DFT results

the (170) Sc<sub>5</sub>Rh<sub>2</sub>Al<sub>4</sub> surface in #55 was studied in DFT-r2SCAN, where its surface energy equals 1.71 J/m2.
Within DFT-r2SCAN, the (21-2) ZrCr<sub>5</sub>P<sub>3</sub> surface in #11 is found to have a surface energy of 1.42 J/m2.
The (103) surface of LuAg16Ga7B8Se32 in I-4 was studied in DFT-r2SCAN (remark: may be polar), where its surface energy equals 0.50 J/m2.
the (211) Nb<sub>3</sub>Ga<sub>2</sub> surface in #127 was studied in DFT-r2SCAN, where its surface energy equals 2.27 J/m2.
Within DFT-r2SCAN, the (102) chalcopyrite CdSiAs<sub>2</sub> surface in #122 is found to have a surface energy of 0.65 J/m2.
the (100) Cs<sub>3</sub>IrF<sub>7</sub> surface in #127 was studied in DFT-r2SCAN, where its surface energy equals 0.15 J/m2.
the (010) Ag<sub>2</sub>W<sub>2</sub>O<sub>7</sub> surface in #2 was studied in DFT-r2SCAN, where its surface energy equals 0.30 J/m2.
Within DFT-r2SCAN, the (111) Hf<sub>3</sub>ZrN<sub>2</sub> surface in #6 is found to have a surface energy of 2.15 J/m2.
Within r2SCAN+U+rVV10, the (100) triclinic NiV<sub>2</sub>O<sub>6</sub> surface is found to have a surface energy of 0.96 J/m2.
the (001) CdSnP<sub>2</sub> chalcopyrite surface was studied in r2SCAN+rVV10 (remark: may be polar), where its surface energy equals 0.93 J/m2.
Within DFT-r2SCAN, the (10-11) ScFe<sub>6</sub>Sn<sub>6</sub> surface in #191 is found to have a surface energy of 1.07 J/m2.
Within DFT-r2SCAN, the (20-1) Hg<sub>8</sub>Cd<sub>7</sub>RhO<sub>16</sub> surface in #12 is found to have a surface energy of 0.49 J/m2.
the (301) alpha-La<sub>2</sub>S<sub>3</sub> surface was studied in DFT-r2SCAN, where its surface energy equals 0.70 J/m2.
Within DFT-r2SCAN, the (211) Ta<sub>2</sub>CrB<sub>2</sub> surface in #127 (spin-unpolarized) is found to have a surface energy of 3.75 J/m2.
Within DFT-r2SCAN, the (201) Fe<sub>7</sub>Ni<sub>3</sub> surface in #12 is found to have a surface energy of 2.37 J/m2.
Within DFT-r2SCAN, the (010) ScIn<sub>3</sub>N<sub>4</sub> surface in #8 is found to have a surface energy of 1.56 J/m2.
the (40-1) ScTi<sub>2</sub>N<sub>2</sub> surface in #12 was studied in DFT-r2SCAN, where its surface energy equals 1.95 J/m2.
Within DFT-r2SCAN, the (113) Zr<sub>6</sub>CN<sub>2</sub> surface in #136 is found to have a surface energy of 2.13 J/m2.
Within DFT-r2SCAN, the (103) Mg<sub>16</sub>ZrSn<sub>8</sub>Ge<sub>7</sub>P<sub>32</sub> surface in #82 (remark: may be polar) is found to have a surface energy of 0.89 J/m2.
the (011) SrMgAs<sub>2</sub>O<sub>7</sub> surface in #14 was studied in DFT-r2SCAN, where its surface energy equals 0.82 J/m2.
Within DFT-r2SCAN, the (10-11) Hf<sub>2</sub>Ge surface in #189 is found to have a surface energy of 2.14 J/m2.
Within DFT-r2SCAN, the (011) K<sub>2</sub>CuVSe<sub>4</sub> surface in #70 is found to have a surface energy of 0.17 J/m2.
Within DFT-r2SCAN, the (001) Pt<sub>2</sub>Sn surface in #139 is found to have a surface energy of 1.16 J/m2.
the (001) SmScO<sub>3</sub> surface in #62 was studied in DFT-r2SCAN, where its surface energy equals 1.52 J/m2.